Computed values

Calculations on Ti₄N₃ in Cmmm with WC yield a DOS near EF (about ±0.2 eV) of 0.521 states/eV per atom.
With r2SCAN+D3(BJ), we obtain for Ba2SeH2 in I4/mmm (-1% biaxial strain in the (100) plane) a calculated electronic band gap of 2.46 eV.